DFT results

germanium (100) surface (2×1) whose dimers each carry one hydrogen atom and one OH group, with all the groups on the same side of the row, O atom (bonded to Mo; accepting an H bond from O; one of 2 alike) of intact adsorbed MoO2Cl2, surface concentration Γ = 0.78 nm⁻² / r²SCAN+rVV10 / r(O-Mo) 1.70 Å / d(H···A) of the H-bond accepted from O 1.95 Å / height above the topmost non-hydrogen atom of the adsorbate-free surface 1.3 Å